Computed values

Crystal & Space group & Functional & Remark & Maximum zone-center phonon frequency (no LO-TO splitting) [cm-1] \\
\hline
Fr2Ga2Sb2O & C2/m & PET-MAD-S 1.6 (machine-learned potential) & without LO-TO splitting & 625 \\